otherwise H-terminated Si(001)-(2×1) with rebonded SB steps, reaction Ge2H6(g) → GeH3* + GeH3* (dissociative adsorption) at two neighbouring rebonded atoms at a step's foot (bare Si and bare Si), cell cross-section 4.73 nm² parallel to the surface by RPBE//r2SCAN+rVV10 (remark: r2SCAN+rVV10 missed its lab check on barriers) -> surface reaction barrier from the adsorbed reactant, E_act 0.53 eV, apparent barrier referenced to separated reactants 0.61 eV, ΔE‡_overall, largest rise from any state to a subsequent one 0.61 eV